DFT results

* LaPtPdIn (R3m), (11-20) surface, 4.6 Å slab: DFT-PBEsol E_surf 1.13 J/m2
* Hf2NbCN2 (I4mm), (110) surface, 6.7 Å slab: DFT-HSE06 vacuum work function 2.69 eV
* Zr5AlPb2 (C2/c), Sn incorporated on the Al sublattice, substituted fraction x = 1/4: r²SCAN+SOC N(E) within ~0.4 eV of E_F 0.856 states/eV per atom
* Pt2AuAg8 (C2/m), (100) surface, 21.0 Å slab: DFT-r2SCAN N(E) within ~0.2 eV of E_F 0.320 states/eV per atom
* Ga3B2NP4 (R3m), (11-20) surface, 3.4 Å slab: optPBE-vdW E_vac − E_VBM 5.85 eV
* PdNiCu (I4mm), (110) surface, 5.6 Å slab: EAM (force field) E_surf 1.61 J/m2
* HfSb2 (P4/nmm), neutral Sb on the Hf site, 24-atom simulation cell, Sb-rich chemical potentials: r²SCAN+D3(BJ) energy of formation 1.30 eV
* PdSe2 (Pa-3), Ni substituting for Pd, 1 in 8: optB88-vdW (remark: doubtful: it includes the strain energy of another functional's geometry) energy of substitution 0.06 eV
* LaYO3 (P6/mmm): DFT-HSE06 calculated min. direct gap 3.165 eV
* Ti5In6 (C2/m), Ta incorporated on the Ti sublattice (site 2 of 3), substituted fraction x = 1/15: rev-vdW-DF2 (remark: doubtful: it includes the strain energy of another functional's geometry) energy of substitution 1.23 eV
* In5As3Sb2 (C2/m), neutral H interstitial, 30-atom cell, from the pure elements: r²SCAN+D4 energy of formation 0.33 eV
* CmAs, (001) slab, thickness ≈ 12 Å, Er substituted for the outermost Cm: DFT-PBEsol mean NN distance 2.889 Å, height difference Δz between the highest and lowest atoms 8.812 Å, nearest-neighbour distance from a substitution site to the rest of the slab 2.867 Å